Computed values

DFT-PBEsol predicts that RbNa(BF4)F in P3m1 has a density of 3.21 g/cm³.

DFT-r2SCAN gives tetragonal TiAl4C4 in I4/m a volume of 12.1 Å³/atom.

DFT-PBEsol gives cubic NiPtAl2 in Fm-3m a phonon-limited resistivity at 300 K of 10.3 μΩ cm.

r2SCAN+rVV10 predicts that rhombohedral P3NSe3 in R3 has a lowest optical vibration at Γ of 89 cm⁻¹ and a highest vibration at Γ, with the longitudinal shift of 810 cm⁻¹.

DFT-r2SCAN gives hexagonal YCl in P6_3/mmc a density of 4.65 g/cm³, an energy above competing phases of 278 meV/atom, a cohesive energy of 4.24 eV/atom and a states at Fermi level of 0.19 per eV per atom.

DFT-r2SCAN predicts that monoclinic Mg(SCN)2 in P2_1/c (remark: without LO-TO splitting) has a highest zone-center phonon frequency of 2123 cm-1.

DFT-r2SCAN predicts that tetragonal ThHg6 in P4/mmm has a bulk modulus of 59 GPa.

DFT-r2SCAN gives hexagonal MgInP3O9 in P-6c2 a net magnetic moment of 0.00 μB/atom.